| formula | system | functional | remark | I-H distance (broken bond, in the product) [Å] | I-H Mayer bond order (broken bond, in the product) | Rh-I distance (new bond in the product) [Å] | Rh-I Mayer bond order (new bond in the product) | Rh-H distance (new bond in the product) [Å] | Rh-H Mayer bond order (new bond in the product) |
|---|---|---|---|---|---|---|---|---|---|
| the gas-phase oxidative addition Rh(Me-amd)(CO)2 + HI → RhH(Me-amd)I(CO)2 | Me-amd: N,N'-dimethylacetamidinate | ωB97X-D3(BJ) | the path may end in a higher isomer of the product | 4.28 | 0.07 | 2.73 | 0.86 | 1.55 | 0.85 |